Calculated properties

With r2SCAN+U, we obtain for Y<sub>18</sub>FeMo<sub>5</sub>O<sub>36</sub> (#147) a ΔH<sub>f</sub> of -3.45 eV atom⁻¹.
Calculations on titanium pyrophosphate (#176) with DFT-r2SCAN yield a ΔH<sub>f</sub> of -2.68 eV atom⁻¹.